Simulation summary

compound	symmetry	theory	result
BiCaClO2	Cmcm	r²SCAN+rVV10	magnetic moment per atom 0.00 Bohr magnetons per atom
Cl4KLiZn	I222	r²SCANh	calculated lowest direct bandgap 6.31 eV; mass density 2.29 g cm⁻³; energy above the convex hull of competing phases 3 meV per atom